crystal	space group	case	functional	remark	result
SeTeZr	P63mc	atomically thin sheet, thickness 1 layer	mBEEF	doubtful: it includes the strain energy of another functional's geometry	formation energy per atom -1.2 eV/atom
Br6Cs2NaTi	-	(110)-oriented film, ≈8 Å thick, Br → I substitution at the outermost Br sites	DFT-PBEsol	-	maximum spin magnetic moment on a single atom 0.902 μ_B